With r2SCAN, we obtain for CrCoB8 (#18) a calculated band gap of 0.00 eV.